Calculations on Cd2HgZnTe4 (space group Pm) with Stillinger-Weber (force field) yield a volume per atom of 32.4 Å^3/atom.
With MACE-MPA-0 (machine-learned potential), we obtain for LaPtAlO6 (space group P312) (-3% biaxial strain in the (10-10) plane) a volume per atom of 12.8 Å^3/atom.